| Crystal | Case | Method | Remark | log k (base 10, k in s⁻¹) for the surface reaction from the adsorbed state at 250 °C |
|---|---|---|---|---|
| a-SiO2 (4.1 OH/nm²) | reaction O-[C3H9Si]* + HfCp2Me2 → O-Hf(C5H5)2Me* + [C3H9Si]Me (HfCp2Me2 = bis(cyclopentadienyl)dimethylhafnium) at a full inhibitor layer of (dimethylamino)trimethylsilane (bound by SiMe3(NMe2) + H* → SiC3H9* + C2H7N; 2.8 per nm²), 1.45 nm² supercell, gas pressure 10 Pa | transition-state theory on rev-vdW-DF2//r2SCAN+rVV10 | not checked against measurements; a higher saddle may lie on the way; from a constrained structure, not a true saddle; one patch of a glass that a learned potential made; the slab has a lower form; with estimated vibrations | -16.6 |